DFT results

HfMoTc (100) surface (space group Imma) by r²SCAN → surface energy 2.83 J/m2